Calculated properties

Ba2CaAu3Sn4 (space group P-4m2); r2SCAN; average Bader charge of Ba 1.29 e; average Bader charge of Ca 1.36 e; average Bader charge of Au -1.08 e; average Bader charge of Sn -0.18 e
TaNbIr2Sn2 (space group Pm); r2SCAN; theoretical lowest direct energy gap with spin–orbit effects 1.03 eV
triclinic CuAm$_{2}$(SO$_{4}$)$_{2}$(TeO$_{3}$)$_{2}$ (space group P$\bar{1}$, No. 2); HSE06; theoretical smallest direct gap 3.43 eV
monoclinic Ba$_{8}$IrF$_{2}$ (space group C2/m, No. 12); r²SCAN+rVV10; d$_{NN}$(Ba–F) 2.55 Å; d$_{NN}$(Ba–Ir) 3.02 Å
orthorhombic Rb$_{2}$BiWO$_{4}$(PO$_{4}$) (space group Ibca, No. 73); r2SCAN; formation energy per atom -2.26 eV/atom
monoclinic KLiBeCl$_{4}$ (space group P2$_{1}$/m, No. 11); r2SCAN; effective hole mass parallel to b 0.79 m_0; a-axis hole effective mass 15 m_0
tetragonal Ba$_{2}$Pt$_{4}$Zn$_{3}$Ge (space group P$\bar{4}$m2, No. 115); r2SCAN; average Bader charge of Ba 1.32 e; average Bader charge of Pt -1.03 e; average Bader charge of Zn 0.39 e; average Bader charge of Ge 0.29 e
antifluorite Na$_{2}$S; GW (G₀W₀@r²SCAN); theoretical band gap 4.73 eV